[B3LYP-D4/C-PCM] third transition state in the aqueous cleavage of the Si-O bond of SiF3-OSi(OH)2F (a cluster model of SiO2) by F⁻, 3 further explicit waters, etchant at 1 mol/L, associative path; at this point: Si-O breaks and 2 H transfers: Si-O distance (bond to the leaving group) = 1.888 Å, magnitude of the imaginary frequency = 554 cm-1